DFT results

WNiSi, (001)-oriented film, thickness t ≈ 10 Å (ordered-cell indices), Co substitution at the outermost W sites by HSEsol => mean density of states in a window of roughly ±0.2 eV centred on E_F 0.325 states/eV per atom, spin polarization around the Fermi energy -11.01 %, maximum local spin moment 1.828 μB
tetragonal Ti3Cu2Ga(110) surface [No. 123], 5.9 Å thick film by HSE06 => mean density of states in a window of roughly ±0.2 eV centred on E_F 0.639 states/eV per atom
tetragonal LaSc2Al3(110) surface [No. 123], 4.9 Å thick film by PBEsol => mean density of states in a window of roughly ±0.2 eV centred on E_F 0.770 states/eV per atom
monoclinic Sr3Pt4Ge2(110) surface [No. 12], 7.9 Å thick film by r2SCAN => mean density of states in a window of roughly ±0.2 eV centred on E_F 0.469 states/eV per atom
beta-iron monoboride(001) surface [No. 62], 7.9 Å thick film by BLYP => mean density of states in a window of roughly ±0.2 eV centred on E_F 0.687 states/eV per atom, spin polarization around the Fermi energy -44.12 %, maximum local spin moment 1.811 μB
tetragonal YNi2Al2(100) surface [No. 139], 4.0 Å thick film by LDA => mean density of states in a window of roughly ±0.2 eV centred on E_F 0.694 states/eV per atom
NbW [Cmmm], (010) surface, 4.5 Å film by PBEsol => mean density of states in a window of roughly ±0.2 eV centred on E_F 1.202 states/eV per atom
IrRh3, (111)-oriented film, approximately 11 Å thick by r2SCAN => mean density of states in a window of roughly ±0.2 eV centred on E_F 1.402 states/eV per atom
monoclinic Ca2Ga3Al(010) surface [No. 8], 4.5 Å thick film by HSEsol (remark: doubtful) => mean density of states in a window of roughly ±0.2 eV centred on E_F 0.686 states/eV per atom
orthorhombic Ti3Ta(100) surface [No. 44], 7.0 Å thick film by SOGGA => mean density of states in a window of roughly ±0.2 eV centred on E_F 1.522 states/eV per atom
Sr4Pt2Au [R-3m] by r2SCAN => mean density of states in a window of roughly ±0.2 eV centred on E_F 0.578 states/eV per atom
Au4Ag5In [C2/m], (100) surface, 14.5 Å film by PBEsol => mean density of states in a window of roughly ±0.2 eV centred on E_F 0.280 states/eV per atom
rhombohedral La2RuSi(11-20) surface [No. 160], 4.2 Å thick film by r²SCAN+SOC => mean density of states in a window of roughly ±0.2 eV centred on E_F 1.190 states/eV per atom
tetragonal YHfIr2(110) surface [No. 123], 4.5 Å thick film by vdW-DF2 => mean density of states in a window of roughly ±0.2 eV centred on E_F 0.560 states/eV per atom
Pt3Ag7, (110) film, about 9 Å thick ({111} on the underlying cubic axes), with Cu for the outermost Ag by LDA (remark: doubtful) => mean density of states in a window of roughly ±0.2 eV centred on E_F 0.526 states/eV per atom
rhombohedral Y2BiTe(11-20) surface [No. 166], 10.9 Å thick film by AM05 => mean density of states in a window of roughly ±0.2 eV centred on E_F 0.517 states/eV per atom